{"compound": "clean rutile TiO2 (110) surface", "system": "ordered monolayer of the thiol C2H6S (R-SH → RS* + H*, R = ethyl, H* on a surface anion), 2-molecule cell, 3.49 molecules/nm²", "method": "r2SCAN+rVV10 on rev-vdW-DF2 geometries", "remark": "not checked against measurements; sensitive to the slab's thickness; protons moved, so the layer isn't quite the equation's product", "average reaction energy per adsorbate (uncoated surface and gas as reference, negative = favourable) [eV]": -1.14}
{"compound": "(111) surface of TiN with a full NH overlayer where the next nitrogen layer would lie", "system": "surface Ti atom (bonded to 3 N, and to 2 F of the adsorbate; 0.9 Å above the adsorbate-free surface's top heavy atom) beside reacted SF6 (split into F4S (with no bond to the surface) and 2 × F (on Ti)), surface concentration Γ = 1.08 nm⁻²", "method": "r2SCAN+rVV10", "remark": "an idealized termination; other products may be lower", "smallest bonded Ti–N distance [angstrom]": 1.90, "longest Ti–N bond length [angstrom]": 2.04, "shortest surface–adsorbate Ti–F distance [angstrom]": 1.83, "longest surface–adsorbate Ti–F bond [angstrom]": 1.94}
{"compound": "monoclinic HfO2", "system": "sulfur atom occupying an oxygen lattice site paired with a calcium atom occupying a hafnium lattice site, charge +1, spin 1/2, on the O site with 3 Hf at a mean 2.08 Å, about C1 symmetry, nucleus: Hf with 6 O at 2.02 to 2.20 Å and 1 S at 2.50 Å, 2.5 Å from the atom with the most spin", "method": "PBEsol on HSE06 geometries", "remark": "this charge is never the stable one", "atomic spin population (Voronoi partitioning) [electrons]": 0.004}
{"compound": "WO3", "space_group": "P21/c", "system": "Ir on W's site", "method": "HSE06", "zero-phonon line (ZPL) for electron capture at q = 0 [eV]": 1.65, "lattice relaxation energy for electron capture by the 0 charge state [eV]": 0.75, "average phonon energy for electron capture in charge state 0 [meV]": 89, "HR factor S, lower limit (e⁻ capture, charge state 0)": 8.5, "classical energy barrier to non-radiative electron capture by the defect in charge state 0 [eV]": 0.27, "luminescence band maximum for radiative capture of an electron by the defect with charge 0 [eV]": 0.89}